SCAN run on Ca6PtO8 [Fm-3m] finished: hole mass (harmonic mean over directions) = 2.062 m_e
PBEsol run on HgAlSI [P3m1] (remark: doubtful: it relaxed to a cell whose proportions differ from the given one's by over 8%) finished: hole mass (harmonic mean over directions) = 0.521 m_e, shear modulus (Hill average) = 10.74 GPa, Young's modulus (Hill average) = 27.20 GPa, elastic constant C11 = 66.87 GPa, elastic constant C12 = 19.86 GPa
PBEsol run on Si2Te3S [C2] finished: hole mass (harmonic mean over directions) = 0.644 m_e, shear modulus (Hill average) = 11.79 GPa, Young's modulus (Hill average) = 29.04 GPa, highest zone-centre vibration of the computed cell = 471.2 cm⁻¹, energy of mixing from SiS2 and SiTe2 in the I-42d structure = 21.20 meV/atom, Poisson's ratio (Hill average) = 0.232
optB88-vdW run on ScAlSe2O6F2 [Pm] (remark: doubtful) finished: hole mass (harmonic mean over directions) = 2.241 m_e
r²SCAN+rVV10 run on Al6Sn5 [R-3c] finished: hole mass (harmonic mean over directions) = 0.096 m_e
HSE06+D3(BJ) run on Al2TeS [C2/m] finished: hole mass (harmonic mean over directions) = 0.463 m_e, highest zone-centre vibration of the computed cell = 480.0 cm⁻¹, energy of mixing from AlTe and AlS in the P-3m1 structure = 38.20 meV/atom
PBEsol run on NaLiSe [F-43m] finished: hole mass (harmonic mean over directions) = 0.677 m_e, shear modulus (Hill average) = 13.29 GPa, Young's modulus (Hill average) = 34.68 GPa, elastic constant C11 = 54.46 GPa, elastic constant C12 = 17.19 GPa
MVS run on PbCdSSe [P3m1] finished: hole mass (harmonic mean over directions) = 0.948 m_e
PBEsol run on Ca2CdZn3Se6 [P3m1] finished: hole mass (harmonic mean over directions) = 0.470 m_e
mBEEF run on MgSc2HfO6 [R3] (remark: doubtful) finished: hole mass (harmonic mean over directions) = 4.239 m_e
TASK run on Cu2ZnSiS3Te [Cm] (remark: doubtful) finished: hole mass (harmonic mean over directions) = 0.832 m_e
rMGGAC run on Al3P2As [Imm2] finished: hole mass (harmonic mean over directions) = 0.411 m_e